DFT results

| crystal | space group | system | method | remark | result |
|---|---|---|---|---|---|
| rhombohedral FeCo | R3̄m | - | PBEsol | doubtful | electronic density of states near the Fermi level (within about 0.2 eV) 1.117 states/eV per atom; spin polarisation near the Fermi level -54.81 % |
| rhombohedral W₂VN₃ | R32 | neutral W on the vanadium site (W(V)), 24-atom supercell, elemental reference states | r²SCAN | doubtful: it includes the strain energy of another functional's geometry | E_f 3.2 eV |